| crystal | space group | functional | result | experiment |
|---|---|---|---|---|
| CsZr4N5 | P-6m2, #187 | r²SCAN+rVV10 | E_form -1.62 eV per atom | - |
| Ba4In3TcO12 | Im-3m | HSE | calculated bandgap 0.92 eV | - |
| Bi2PdO4 | P4/ncc | HSE | calculated minimum vertical gap between the valence and conduction bands 2.18 eV; density 8.68 g/cm3; energy relative to competing phases -21 meV per atom | density = 8.9 g/cm³ (tetragonal, Bi2CuO4 type, X-ray density, X-ray diffraction) |
| TiCuGe | P4/nmm | r²SCAN | density 7.05 g/cm3; energy relative to competing phases 12 meV per atom; cohesive energy E_c 4.62 eV per atom; DOS(E_F) 0.43 per eV per atom | - |
| Lu3Au3Sb4 | I-43d, #220 | HSE | calculated minimum vertical gap between the valence and conduction bands 1.18 eV | - |
| Cd2AlTaO6 | P21/c, #14 | HSE | calculated bandgap 4.09 eV | - |
| Y2CoMnO6 | P21/c, #14 | HSE | net magnetic moment μ 0.00 μB/atom | - |
| Cu3Pt3Ru4Ir2O24 | Immm | r²SCAN | shear modulus μ 84 GPa; modulus of elasticity in tension 226 GPa | - |
| Pb2IrO4 | Pbam, #55 | r²SCAN | net magnetic moment μ 0.00 μB/atom | - |
| LaV3O9 | C2221 | r²SCAN | self-trapping energy of the hole polaron 0.53 eV; hole polaron level depth (ε_pol − E_VBM) 1.32 eV | - |
| FeGa7(BAs4O16)(AsO4)5 | C2, #5 | r²SCAN | volume 13.4 Å3/atom | - |
| Sr2Hf3N5 | R-3m, #166 | r²SCAN | E_form -1.67 eV per atom | - |